DFT results

Q: What does r2SCAN give for Cu8 Ga3 (C2/m)?
A: The colour CIELAB (L*) is 85, the colour CIELAB (a*) is 1, the colour CIELAB (b*) is 9 and the colour CIELAB (C*) is 9.

Q: What does r2SCAN give for Ga1 Pt1 Sc1 Si1 (Amm2)?
A: The colour CIELAB (L*) is 78, the colour CIELAB (a*) is 1, the colour CIELAB (b*) is 2 and the colour CIELAB (C*) is 2.

Q: What does r2SCAN give for Cu3 Sr2 (Cmcm)?
A: The colour CIELAB (L*) is 80, the colour CIELAB (a*) is -2, the colour CIELAB (b*) is 7 and the colour CIELAB (C*) is 8.

Task: estimate the r2SCAN+rVV10 result for As1 La1 Te1 (P4/nmm).
Answer: colour CIELAB (L*) 57, colour CIELAB (a*) 19, colour CIELAB (b*) -3 and colour CIELAB (C*) 19

Q: What does r2SCAN+rVV10 give for Bi (C2/m)?
A: The colour CIELAB (L*) is 91, the colour CIELAB (a*) is -1, the colour CIELAB (b*) is 3 and the colour CIELAB (C*) is 3.

Task: estimate the r2SCAN result for Al1 Bi1 O6 Pt1 (P-31c).
Answer: colour CIELAB (L*) 48, colour CIELAB (a*) 2, colour CIELAB (b*) 0.00 and colour CIELAB (C*) 2

Q: What does r2SCAN+rVV10 give for Au4 Ba1 Bi4 (P42/nmc)?
A: The colour CIELAB (L*) is 82, the colour CIELAB (a*) is 0.00, the colour CIELAB (b*) is -1 and the colour CIELAB (C*) is 1.

Task: estimate the r2SCAN result for Au2 Ga1 In1 Sr1 (I-4m2).
Answer: colour CIELAB (L*) 87, colour CIELAB (a*) -3, colour CIELAB (b*) 10 and colour CIELAB (C*) 10

Task: estimate the r2SCAN result for Ag5Au6Ga (Cmmm).
Answer: colour CIELAB (L*) 90, colour CIELAB (a*) 1, colour CIELAB (b*) 21 and colour CIELAB (C*) 21

Task: estimate the r2SCAN+rVV10 result for As1 Sc1 Sr1 (I4/mmm).
Answer: colour CIELAB (L*) 60, colour CIELAB (a*) -7, colour CIELAB (b*) -11 and colour CIELAB (C*) 13

Task: estimate the r2SCAN result for Mg2SbS (R-3m).
Answer: colour CIELAB (L*) 74, colour CIELAB (a*) -1, colour CIELAB (b*) 16 and colour CIELAB (C*) 16

Task: estimate the r2SCAN result for Ce1 Co1 In5 (P4/mmm).
Answer: colour CIELAB (L*) 82, colour CIELAB (a*) -1, colour CIELAB (b*) 2 and colour CIELAB (C*) 2

Q: What does r2SCAN give for Te2 Zn1 Zr1 (Amm2)?
A: The colour CIELAB (L*) is 70, the colour CIELAB (a*) is 2, the colour CIELAB (b*) is -1 and the colour CIELAB (C*) is 2.

Q: What does r2SCAN give for CaCu4Zn8 (I4/mmm)?
A: The colour CIELAB (L*) is 89, the colour CIELAB (a*) is -1, the colour CIELAB (b*) is 6 and the colour CIELAB (C*) is 6.

Q: What does r2SCAN give for Ag2 In1 Mg6 (Immm)?
A: The colour CIELAB (L*) is 93, the colour CIELAB (a*) is 0.00, the colour CIELAB (b*) is 0.00 and the colour CIELAB (C*) is 1.

Q: What does r2SCAN give for Cu1 Nb2 (P4/nmm)?
A: The colour CIELAB (L*) is 81, the colour CIELAB (a*) is 3, the colour CIELAB (b*) is -1 and the colour CIELAB (C*) is 3.